monoclinic HfO2 (space group P21/c), Y on Hf's site next to interstitial H, net spin 1 μB at charge -1 and 0 μB at charge -2, in a metastable form at charge -2 / HISS (remark: one charge is never the lowest (negative U); a lower electronic state was found; the pair isn't bound at some charges; the host also self-traps holes; such values missed their lab check) / full width at half maximum of the emission band at 0 K for hole capture at charge -2: 0.50 eV